[HSE06] GaAl6P2As5 in Imm2, S substituting for As (site 4 of 5), 1 in 10: calculated largest eigenvalue gap in the neighborhood of the Fermi level = 1.637 eV, calculated E_LUMO − E_HOMO = 0.000 eV
[HISS] MgAl2O4 (magnesium aluminum oxide) in Cmcm, Zn_Mg, 1 out of 6: calculated largest eigenvalue gap in the neighborhood of the Fermi level = 8.138 eV, calculated E_LUMO − E_HOMO = 8.138 eV
[MS1] MnFeSi (manganese iron silicide) in P3m1 (remark: not the ground state): calculated largest eigenvalue gap in the neighborhood of the Fermi level = 0.313 eV, calculated E_LUMO − E_HOMO = 0.313 eV
[HSE06] Ba2LuBiO6 (barium lutetium bismuth oxide) in C2/m: calculated largest eigenvalue gap in the neighborhood of the Fermi level = 3.366 eV, calculated E_LUMO − E_HOMO = 3.366 eV